Tb2Se3 (Pnma); DFT-r2SCAN; highest polar longitudinal frequency: 211 cm-1
triclinic NiPS4 (P-1); r²SCAN+rVV10 and PBEsol+U; highest polar longitudinal frequency: 640 cm-1
rhombohedral BiFe2ScO6 (R3); r²SCAN+U and HSE06; highest polar longitudinal frequency: 659 cm-1
monoclinic Y5ScN6 (C2/m); DFT-r2SCAN; highest polar longitudinal frequency: 575 cm-1